First-principles data

* α-cristobalite SiO2(101) with 4.9 single silanols per nm², reaction Al-O-H* + AlMe3 → Al-O-AlMe2* + CH4 (next cycle's ligand exchange; following O-H* + AlMe3 → O-AlMe2* + CH4 and then O-AlMe2* + H2O → O-AlMe(OH)* + CH4 and then O-AlMe(OH)* + H2O → O-Al(OH)2* + CH4; the grafted Al is bonded to one O and one OH of the surface), 1.63 nm² cell: r2SCAN+rVV10 (remark: the reference surface relaxed to a lower form; the starting fragment isn't quite the equation's) vibrational zero-point contribution to the energy barrier from the adsorbed state -0.11 eV, zero-point correction to E_TS − E(separated reactants) -0.04 eV, ZPE correction to E_ads (before reaction) 0.08 eV, ΔE_ZPE of reaction, separated products minus separated reactants 0.02 eV